1. CsRbPbBrI3 [Imm2, No. 44]: PBEsol (remark: doubtful: the cell and its end members may not have kept one structure) formation energy referenced to the Immm phases of Cs2PbBrI3 and Rb2PbBrI3 0.281 meV atom⁻¹